First-principles data

CrFeIr2 (Pmmm), +2% biaxial strain in the (001) plane by DFT-LDA → D(E) averaged from about 0.2 eV below to about 0.2 eV above EF 1.121 states/eV per atom, mean magnitude of the group velocity on the Fermi surface 3.351 10⁵ m/s, spin polarization ratio near the Fermi energy 4.79 %, maximum atom-resolved spin moment 1.875 μ_B, orbital moment of the most magnetic element 0.082 μ_B, strain energy 21.05 meV atom⁻¹